Simulation summary

compound; symmetry; case; method; Eg used (HSE06+SOC, < 0 for band overlap) [eV]
Bi2Sb2Te3Se3; R3m; temperature: 600, bands: hse06, doping: 19; r²SCAN's bands fitted to HSE06's (with spin-orbit coupling); 0.18
Mg5SeS4; R-3m, no. 166; temperature: 900, bands: hse06, doping: 19; r²SCAN's bands fitted to HSE06's (with spin-orbit coupling); 2.78
Cd4ZnS5; R3m, no. 160; -; r²SCAN's bands fitted to HSE06's (with spin-orbit coupling); 2.18
kesterite Ag2ZnGeS4; I-4, no. 82; temperature: 600, bands: hse06, doping: 19; r²SCAN's bands fitted to HSE06's (with spin-orbit coupling); 2.17
Th3PN3; R3m, no. 160; temperature: 600, bands: hse06, doping: 19; r²SCAN's bands fitted to HSE06's (with spin-orbit coupling); 1.91
SrCa(O2)2; C2; temperature: 600, bands: hse06, doping: 19; r²SCAN's bands fitted to HSE06's (with spin-orbit coupling); 5.12
beta-FeSi2; -; temperature: 600, bands: hse06, doping: 19; r²SCAN's bands fitted to HSE06's (with spin-orbit coupling); 1.60
ZnGeAsP; I2_12_12_1, no. 24; temperature: 900, bands: hse06, doping: 19; r²SCAN's bands fitted to HSE06's (with spin-orbit coupling); 1.62
monoclinic ZnWO4; -; temperature: 900, bands: hse06, doping: 19; r²SCAN's bands fitted to HSE06's (with spin-orbit coupling); 4.52
MgCdGe2P4; I-4, no. 82; temperature: 600, bands: hse06, doping: 19; r²SCAN's bands fitted to HSE06's (with spin-orbit coupling); 2.13
Na2AuSb; Cmcm, no. 63; temperature: 600, bands: hse06, doping: 19; r²SCAN's bands fitted to HSE06's (with spin-orbit coupling); 0.55